DFT results

1. amorphous In-Ga-Zn oxide (In:Ga:Zn = 3:1:2), O atom (of those within 4 Å) whose 1s level changes most at an O vacancy holding two H (charge 0): r²SCAN (remark: such values missed their lab check; a learned potential made the glass; some sites include a lasting rearrangement of the glass) unsigned ¹⁷O QCC (C_Q), avg. of 8 sites 3.49 MHz, smallest magnitude of C_Q = e²qQ/h for ¹⁷O among 8 sites 1.62 MHz, maximum absolute nuclear quadrupole coupling constant C_Q of oxygen-17 among 8 sites 6.03 MHz, ¹⁷O NQCC (C_Q) magnitude scatter (1σ, N = 8 sites) 1.49 MHz